DFT results

HSE run on Ba2ReTcO6 (space group Fm-3m) finished: formation enthalpy = -2.20 eV atom⁻¹
GGA-PBE run on monoclinic CrMn₃B₄ (space group No. 6) finished: formation enthalpy = -0.47 eV atom⁻¹